DFT results

With PBEsol + dilute-defect thermodynamics, we obtain for cubic Mo$_3$Al (space group Pm$\bar{3}$n, cubic) (0.2 at.% Mo-rich) (remark: the same calculation in r2SCAN missed its lab check on diffusion in compounds; a lower path may exist) an effective activation energy for divacancy-mediated diffusion at 300 °C (formation + migration) of 7.33 eV.